Q: What does Ziman's formula (on r2SCAN's electron-phonon coupling, with PBEsol's spin-orbit correction) give for Zr₁₀In₃Sb₃ (space group P6̄2m)?
A: The rise of the phonon-limited resistivity with temperature at 300 K in r2SCAN, with any correction for spin-orbit coupling is 0.353 % per K.